{"formula": "carbon", "sg": "Fd-3m", "case": "sheared along [110] on (001), cell otherwise free to relax", "xc": "r2SCAN", "remark": "past the first instability in r2SCAN", "interatomic distance of the C-C neighbours stretched most by the load at 21% strain in shear [angstrom]": 1.782, "interatomic distance of the C-C neighbours stretched most by the load at 21.5% strain in shear [angstrom]": 1.794, "interatomic distance of the C-C neighbours stretched most by the load at 21.9% strain in shear [angstrom]": 1.811, "interatomic distance of the C-C neighbours stretched most by the load at 22.3% strain in shear [angstrom]": 1.822}